Compound & System & Theory & Remark & Base-10 logarithm of the uptake rate on Mo(110) relative to Si$_{3}$N$_{4}$ at 250 °C & Base-10 logarithm of the uptake rate on Mo(110) relative to Si$_{3}$N$_{4}$ at 400 °C & Base-10 logarithm of the uptake rate on Mo(110) relative to Si$_{3}$N$_{4}$ at 550 °C \\
\hline
bare Mo(110) versus amorphous Si3N4 with 4.3 NH2 and 4.3 NH per nm² & initial uptake of MoCl5 after the inhibitor pinacolborane (100 Pa; a layer with a one-molecule gap in each cell wherever it stays), precursor at 10 Pa & transition-state theory on optB88-vdW//r²SCAN+rVV10 (no better than guessing on published processes) & r2SCAN+rVV10 missed its lab check on sticking probabilities; first steps on ideal surfaces, not a film's selectivity; one patch of a glass that a learned potential made; the slab has a lower form; this approach missed its lab check on selectivity; uptake on Mo(110) is rough; uptake on Si3N4 may be too high & 0.0 & 0.0 & 0.4 \\